Within r2SCAN, Y2GaAl5 (Cmcm) is found to have a modulus of elasticity in shear of 65 GPa and a Young's modulus of elasticity of 153 GPa. Tl3Cu2V2O8 (P-1, No. 2) was studied in r2SCAN+U, where its modulus of elasticity in shear equals 11 GPa and its Young's modulus of elasticity equals 29 GPa. Mg2CuAgSb2 (I-4c2) was studied in r2SCAN+rVV10, where its modulus of elasticity in shear equals 31 GPa and its Young's modulus of elasticity equals 80 GPa. Within r2SCAN, K3Na2AlGe2S8 (P1, No. 1) is found to have a modulus of elasticity in shear of 9 GPa and a Young's modulus of elasticity of 24 GPa. MgAl2Si4C6 (P-3m1, No. 164) was studied in r2SCAN, where its modulus of elasticity in shear equals 150 GPa and its Young's modulus of elasticity equals 355 GPa. NaDy2NbO6 (P21/c, No. 14) was studied in r2SCAN+rVV10, where its modulus of elasticity in shear equals 65 GPa and its Young's modulus of elasticity equals 166 GPa. Within r2SCAN+U+rVV10, Cd2Ni3O8 (C2/m) is found to have a modulus of elasticity in shear of 60 GPa and a Young's modulus of elasticity of 161 GPa. Li4La3Pt4 (Immm, No. 71) was studied in r2SCAN, where its modulus of elasticity in shear equals 23 GPa and its Young's modulus of elasticity equals 63 GPa.